Simulation summary

formula	system	method	remark	result
gaseous IrH(acac)Cl(CO)2	acac: acetylacetonate	ωB97X-D3(BJ)	-	dipole moment 3.90 D
gaseous AlMe2(OH)	-	PBE0-D3(BJ)	-	dipole moment 1.30 D; orbital energy of the HOMO -7.65 eV; calculated E$_{gap}$ (HOMO-LUMO) 7.13 eV; E$_{ZPVE}$ 221.9 kJ mol⁻¹; standard entropy S° at 298 K 351 J/(mol K); harmonic vibrational frequency of the most intense IR band 736 1/cm
gaseous CuCl(NH3)	name: amminechlorocopper	ωB97M-V without VV10//ωB97X-D3(BJ)	-	dipole moment 9.01 D
gaseous Fe(CO)3(NMe3)	name: tricarbonyl(trimethylamine)iron	ωB97M-V without VV10//ωB97X-D3(BJ)	-	dipole moment 6.50 D
free pair of neutral zinc and technetium atoms	lowest electronic state found, positive if the Tc end is positive	scalar-relativistic r²SCAN	-	net electric dipole at a pair distance of 0.3 Å -0.84 D; net electric dipole at a pair distance of 0.35 Å 0.39 D; net electric dipole at a pair distance of 0.4 Å 1.37 D; net electric dipole at a pair distance of 0.45 Å 1.45 D; net electric dipole at a pair distance of 0.5 Å 4.13 D; net electric dipole at a pair distance of 0.6 Å 4.07 D
an isolated pair of neutral Tc and Hf atoms	lowest electronic state found, positive if the Hf end is positive	scalar-relativistic r²SCAN	-	net electric dipole at a pair distance of 1.4 Å 0.25 D; net electric dipole at a pair distance of 1.5 Å -0.21 D; net electric dipole at a pair distance of 1.6 Å -0.43 D; net electric dipole at a pair distance of 1.8 Å -0.53 D; net electric dipole at a pair distance of 2 Å -0.10 D
gaseous CuO	name: copper monoxide	ωB97M-V without VV10//ωB97X-D3(BJ)	-	dipole moment 4.89 D
gaseous [BMe2(OH)]2	-	PBE0-D3(BJ)	-	dipole moment 3.44 D; orbital energy of the HOMO -7.88 eV; calculated E$_{gap}$ (HOMO-LUMO) 7.40 eV; E$_{ZPVE}$ 488.8 kJ mol⁻¹; standard entropy S° at 298 K 482 J/(mol K); harmonic vibrational frequency of the most intense IR band 3707 1/cm
gaseous Al(NH2NH)F2	-	ωB97X-D3(BJ)	-	dipole moment 4.72 D
free pair of neutral silver and indium atoms	lowest electronic state found, positive if the In end is positive	scalar-relativistic r²SCAN	-	net electric dipole at a pair distance of 1.4 Å 0.59 D; net electric dipole at a pair distance of 1.5 Å 0.46 D; net electric dipole at a pair distance of 1.6 Å 0.63 D; net electric dipole at a pair distance of 1.8 Å 0.43 D; net electric dipole at a pair distance of 2 Å 0.39 D; net electric dipole at a pair distance of 2.2 Å 0.50 D
gaseous Si(SiH3)(OMe)3	-	PBE0-D3(BJ)	-	dipole moment 1.43 D; orbital energy of the HOMO -7.67 eV; calculated E$_{gap}$ (HOMO-LUMO) 7.46 eV; E$_{ZPVE}$ 402.8 kJ mol⁻¹; standard entropy S° at 298 K 487 J/(mol K); harmonic vibrational frequency of the most intense IR band 1140 1/cm
gaseous BiF4	name: bismuth tetrafluoride	ωB97M-V without VV10//ωB97X-D3(BJ)	-	dipole moment 0.15 D
gaseous P(NH2)	name: amidophosphorus	ωB97M-V without VV10//ωB97X-D3(BJ)	a ground state's spin is unsure	dipole moment 1.98 D
gaseous GaOBr	name: bromooxogallium	ωB97M-V without VV10//ωB97X-D3(BJ)	-	dipole moment 4.08 D
free pair of neutral germanium and selenium atoms	lowest electronic state found, positive if the Se end is positive	scalar-relativistic r²SCAN	-	net electric dipole at a pair distance of 0.25 Å 2.33 D; net electric dipole at a pair distance of 0.3 Å 2.14 D; net electric dipole at a pair distance of 0.35 Å 1.90 D; net electric dipole at a pair distance of 0.4 Å 1.51 D; net electric dipole at a pair distance of 0.45 Å 1.28 D; net electric dipole at a pair distance of 0.5 Å 0.73 D
free pair of neutral rhodium and iridium atoms	lowest electronic state found, positive if the Ir end is positive	scalar-relativistic r²SCAN	-	net electric dipole at a pair distance of 0.4 Å -1.26 D; net electric dipole at a pair distance of 0.45 Å 0.32 D; net electric dipole at a pair distance of 0.5 Å -1.76 D; net electric dipole at a pair distance of 0.6 Å 0.83 D; net electric dipole at a pair distance of 0.7 Å -0.76 D; net electric dipole at a pair distance of 0.8 Å -1.07 D